Computed values

1. amorphous In-Ga-Zn oxide (In:Ga:Zn = 1:1:4), defect-free, quenched sample 3: LAK ΔSCF on r2SCAN geometries (remark: such values missed their lab check; a learned potential made the glass) Δ[E_B(O 1s) − E_B(In 3d)] (mean binding energies, relative to crystalline In2O3) 0.16 eV, avg. O 1s − Ga 2p BE separation shift (sample minus β-Ga2O3 crystal) -0.17 eV, Δ[E_B(O 1s) − E_B(Zn 2p)] (mean binding energies, relative to crystalline ZnO) -0.13 eV
2. amorphous phase of InGaZnO4 (270 K/ps quench), defect-free: r2SCAN ΔSCF (remark: such values missed their lab check; a learned potential made the glass) change in the mean binding-energy difference O 1s less In 3d (relative to crystalline In2O3, highest of 8 quenched samples) 0.21 eV, 1σ dispersion over 8 quenched configurations of the change in the site-averaged BE difference, O 1s minus In 3d 0.07 eV, change in the mean binding-energy difference O 1s less Zn 2p (relative to crystalline ZnO, mean over 8 quenched samples) -0.39 eV, change in the mean binding-energy difference O 1s less Zn 2p (relative to crystalline ZnO, lowest of 8 quenched samples) -0.64 eV, change in the mean binding-energy difference O 1s less Zn 2p (relative to crystalline ZnO, highest of 8 quenched samples) -0.31 eV, 1σ dispersion over 8 quenched configurations of the change in the site-averaged BE difference, O 1s minus Zn 2p 0.11 eV
3. a-InGaZnO (In:Ga:Zn = 2:1:1), defect-free, quenched sample 4: HSE06 ΔSCF on r2SCAN geometries (remark: such values missed their lab check; a learned potential made the glass) Δ[E_B(O 1s) − E_B(In 3d)] (mean binding energies, relative to crystalline In2O3) 0.00 eV, avg. O 1s − Ga 2p BE separation shift (sample minus β-Ga2O3 crystal) -0.44 eV, Δ[E_B(O 1s) − E_B(Zn 2p)] (mean binding energies, relative to crystalline ZnO) -0.40 eV
4. amorphous ternary oxide containing indium and zinc in a mole ratio of 1 to 3, defect-free: HSE06 ΔSCF on r2SCAN geometries (remark: such values missed their lab check; a learned potential made the glass) change in the mean binding-energy difference O 1s less In 3d (relative to crystalline In2O3, mean over 4 quenched samples) -0.02 eV, change in the mean binding-energy difference O 1s less In 3d (relative to crystalline In2O3, lowest of 4 quenched samples) -0.04 eV, change in the mean binding-energy difference O 1s less In 3d (relative to crystalline In2O3, highest of 4 quenched samples) 0.01 eV, 1σ dispersion over 4 quenched configurations of the change in the site-averaged BE difference, O 1s minus In 3d 0.02 eV, change in the mean binding-energy difference O 1s less Zn 2p (relative to crystalline ZnO, mean over 4 quenched samples) -0.47 eV, change in the mean binding-energy difference O 1s less Zn 2p (relative to crystalline ZnO, lowest of 4 quenched samples) -0.55 eV
5. amorphous In-Ga oxide (In:Ga = 1:1), defect-free: LAK ΔSCF on r2SCAN geometries (remark: such values missed their lab check; a learned potential made the glass) change in the mean binding-energy difference O 1s less In 3d (relative to crystalline In2O3, highest of 4 quenched samples) 0.11 eV, 1σ dispersion over 4 quenched configurations of the change in the site-averaged BE difference, O 1s minus In 3d 0.05 eV
6. amorphous ternary oxide containing indium and gallium in a mole ratio of 3 to 1, defect-free, quenched sample 2: r2SCAN ΔSCF (remark: such values missed their lab check; a learned potential made the glass) Δ[E_B(O 1s) − E_B(In 3d)] (mean binding energies, relative to crystalline In2O3) -0.01 eV, avg. O 1s − Ga 2p BE separation shift (sample minus β-Ga2O3 crystal) -0.47 eV
7. a-InGaZnO (In:Ga:Zn = 2:2:1), defect-free, quenched sample 4: r2SCAN ΔSCF (remark: such values missed their lab check; a learned potential made the glass) Δ[E_B(O 1s) − E_B(In 3d)] (mean binding energies, relative to crystalline In2O3) 0.12 eV, avg. O 1s − Ga 2p BE separation shift (sample minus β-Ga2O3 crystal) -0.23 eV, Δ[E_B(O 1s) − E_B(Zn 2p)] (mean binding energies, relative to crystalline ZnO) -0.36 eV
8. a-InGaZnO (In:Ga:Zn = 1:1:2), defect-free: LAK ΔSCF on r2SCAN geometries (remark: such values missed their lab check; a learned potential made the glass) change in the mean binding-energy difference O 1s less In 3d (relative to crystalline In2O3, highest of 6 quenched samples) 0.22 eV, 1σ dispersion over 6 quenched configurations of the change in the site-averaged BE difference, O 1s minus In 3d 0.06 eV, change in the mean binding-energy difference O 1s less Zn 2p (relative to crystalline ZnO, mean over 6 quenched samples) -0.34 eV, change in the mean binding-energy difference O 1s less Zn 2p (relative to crystalline ZnO, lowest of 6 quenched samples) -0.39 eV, change in the mean binding-energy difference O 1s less Zn 2p (relative to crystalline ZnO, highest of 6 quenched samples) -0.30 eV, 1σ dispersion over 6 quenched configurations of the change in the site-averaged BE difference, O 1s minus Zn 2p 0.03 eV
9. amorphous In-Ga-Zn oxide (In:Ga:Zn = 3:1:2), defect-free, quenched sample 1: r2SCAN ΔSCF (remark: such values missed their lab check; a learned potential made the glass) Δ[E_B(O 1s) − E_B(In 3d)] (mean binding energies, relative to crystalline In2O3) -0.04 eV, avg. O 1s − Ga 2p BE separation shift (sample minus β-Ga2O3 crystal) -0.44 eV, Δ[E_B(O 1s) − E_B(Zn 2p)] (mean binding energies, relative to crystalline ZnO) -0.46 eV
10. a-InGaZnO (In:Ga:Zn = 1:3:2), defect-free, quenched sample 2: HSE06 ΔSCF on r2SCAN geometries (remark: such values missed their lab check; a learned potential made the glass) Δ[E_B(O 1s) − E_B(In 3d)] (mean binding energies, relative to crystalline In2O3) 0.27 eV, avg. O 1s − Ga 2p BE separation shift (sample minus β-Ga2O3 crystal) -0.18 eV, Δ[E_B(O 1s) − E_B(Zn 2p)] (mean binding energies, relative to crystalline ZnO) -0.25 eV